Computed values

DFT-r2SCAN run on amorphous In-Ga-O with In:Ga = 1:1, In atom (bonded to 5 O; 2.50 Å from the defect) at an O vacancy (charge +2; the missing O was bonded to 4 In; nearest metals In at 2.1 Å, In at 2.2 Å, In at 2.5 Å, In at 2.7 Å and Ga at 3.7 Å) (remark: not checked against measurements; a learned potential made the glass; without the cell's charged background, about 0.2 eV higher per unit of positive charge; with the core hole its sign may differ) finished: initial-state In 1s core-level shift (CLS) from the mean In binding energy in the defect-free film = -0.10 eV, In 1s BE shift (initial state only, same atom, defective minus pristine) = -0.09 eV
ωB97X-D3(BJ) run on gaseous POBr2⁻, singlet, anion of: dibromooxophosphorus finished: Hirshfeld charge of the phosphorus atom = 0.15 e, Hirshfeld charge of the oxygen atom = -0.43 e, Hirshfeld partial charge on each bromine atom = -0.36 e